Calculated properties

diffusion of the pair of substitutional Mg and a vacancy on Si sites along the (114)[1-10] symmetric tilt grain boundary in C11b MoSi2
functional: RPBE
remark: not checked against measurements; may be too low, as the bulk's cell is small
segregation energy from the same defect in bulk MoSi2 (negative if bound): -3.88 eV